Simulation summary

r2SCAN meta-GGA run on CaPdGa2 (Cmcm) finished: magnetic moment per atom = 0.00 Bohr magnetons per atom
r2SCAN+U run on CsMoF3 (cesium molybdenum fluoride) (I4/mcm, no. 140) finished: magnetic moment per atom = 0.00 Bohr magnetons per atom
r2SCAN+rVV10 run on Li-Pd-In compound Li5Pd6In5 (P-1, no. 2) finished: magnetic moment per atom = 0.00 Bohr magnetons per atom
r2SCAN meta-GGA run on SrCaCuH6 (strontium calcium copper hydride) (F-43m, no. 216) finished: magnetic moment per atom = 0.00 Bohr magnetons per atom
r2SCAN+rVV10 run on CeSnI6 (cerium tin iodide) (P-31c, no. 163) finished: magnetic moment per atom = 0.00 Bohr magnetons per atom
HSE06 hybrid DFT run on Th2N2S (P-3m1, no. 164) finished: magnetic moment per atom = 0.00 Bohr magnetons per atom
r2SCAN+rVV10 run on Rb3Mn2P2Cl (I4mm, no. 107) finished: magnetic moment per atom = 0.00 Bohr magnetons per atom
DFT (PBE) run on CaCd2Sb2 (P-3m1) finished: magnetic moment per atom = 0.00 Bohr magnetons per atom
r2SCANh run on KLi3TiS4 (P-43m) finished: magnetic moment per atom = 0.00 Bohr magnetons per atom
r2SCAN0 run on CsLiSiF6 (P3m1, no. 156) finished: magnetic moment per atom = 0.00 Bohr magnetons per atom
r2SCAN meta-GGA run on Cs-Li-Pb compound Cs3LiPb5 (I4mm, no. 107) finished: magnetic moment per atom = 0.00 Bohr magnetons per atom
r2SCAN meta-GGA run on RbBiSi2O6 (C2, no. 5) finished: magnetic moment per atom = 0.00 Bohr magnetons per atom
r2SCAN meta-GGA run on Sr2Ca3N6 (strontium calcium nitride) (C2/m, no. 12) finished: magnetic moment per atom = 0.08 Bohr magnetons per atom
DFT (PBE) run on ilmenite-type MnTiO3 finished: magnetic moment per atom = 0.00 Bohr magnetons per atom
r2SCAN+rVV10 run on NaH2BCO5 (P-1, no. 2) finished: magnetic moment per atom = 0.00 Bohr magnetons per atom
r2SCAN+rVV10 run on PtTeS (P63/mmc, no. 194) finished: magnetic moment per atom = 0.00 Bohr magnetons per atom
r2SCAN meta-GGA run on CaYMn4Ge4 (calcium yttrium manganese germanide) (P4/mmm, no. 123) finished: magnetic moment per atom = 0.00 Bohr magnetons per atom
r2SCAN meta-GGA run on Si7O5(BO3)6 (P1, no. 1) finished: magnetic moment per atom = 0.00 Bohr magnetons per atom
r2SCAN meta-GGA run on KIrTlH7 (Cm) finished: magnetic moment per atom = 0.00 Bohr magnetons per atom
DFT (PBE) run on Lu-Ir-Pt compound Lu2IrPt (Fm-3m, no. 225) finished: magnetic moment per atom = 0.00 Bohr magnetons per atom
r2SCAN meta-GGA run on Na6Fe(SO4)(OH)6 (R3, no. 146) (remark: the magnetic order is undecided) finished: magnetic moment per atom = 0.17 Bohr magnetons per atom
r2SCAN meta-GGA run on Mn-Au compound MnAu3 (P63/mmc, no. 194) finished: magnetic moment per atom = 0.00 Bohr magnetons per atom
r2SCAN+rVV10 run on Co2PdNb4Se12 (cobalt palladium niobium selenide) (C2/m, no. 12) finished: magnetic moment per atom = 0.00 Bohr magnetons per atom
r2SCAN meta-GGA run on SmHS (P63/mmc, no. 194) (remark: 4f moments left out) finished: magnetic moment per atom = 0.00 Bohr magnetons per atom